Calculated properties

Zr2WSi2 in P4/mbm by r2SCAN → number of 4d electrons per zirconium atom in filled states 3.2, barycentre of the filled part of the Zr 4d band referenced to the Fermi energy -2.62 eV, number of 5d electrons per tungsten atom in filled states 5.1, barycentre of the filled part of the W 5d band referenced to the Fermi energy -2.12 eV, number of 3p electrons per silicon atom in filled states 2.9, barycentre of the filled part of the Si 3p band referenced to the Fermi energy -3.66 eV
Sn₃CuY₂ in Fmmm, #69 by r2SCAN → average volume per atom 24 Å³ per atom
GaPt₄Sc₂Si in Amm2, #38 by r2SCAN → elastic constant C44 99.5 GPa, elastic constant C55 60.3 GPa, elastic constant C66 85.6 GPa
InAl4S7 in Pmn21 by r2SCAN → heat of formation -1.1 eV per atom
Cr₃TiP₆O₂₄ in P1, #1 by r2SCAN+U → valence band edge splitting ΔEv between spin channels 0.33 eV, fully spin-polarised energy range at the bottom of the conduction band 1.82 eV
Fe₂Y₂B₂CN in P4mm, #99 by r2SCAN → heat of formation -0.7 eV per atom
Zn2FeAl3O8 in R-3m by r2SCAN+U → Vzz(Al) 0.72 ×10²¹ V/m², EFG asymmetry (Al) 0.77, magnitude of the Al quadrupole coupling constant 2.56 MHz, highest Al NQR frequency 0.705 MHz
GaNi₂Y₂ in Cmmm, #65 by r2SCAN → N(EF) 0.54 per eV per atom